{"formula": "Zn2SnO4 (P4122) with Ta on 12.5% of the Zn sites (3.1×10²¹ cm⁻³)", "case": "periodic array of neutral dopants, site beside 6 O, at the undoped r2SCAN lattice, site symmetry 1, no spin-orbit coupling", "xc": "r2SCAN meta-GGA", "remark": "not checked against measurements; its carriers are neither clearly free nor bound", "computed first moment of the lowest majority-spin in-gap impurity band above the VBM [eV]": 0.19, "computed low-energy edge of the first majority-channel impurity band in the forbidden gap, referenced to the valence band edge [eV]": 0.07, "computed majority-spin lowest impurity band in the gap, top above the valence band maximum [eV]": 0.31, "occupancy of the lowest majority-spin impurity band in the band gap [%]": 100, "Ta weight of the lowest majority-spin impurity band in the band gap [%]": 1, "localisation on the atoms neighbouring Ta of the lowest majority-spin in-gap impurity band [%]": 9}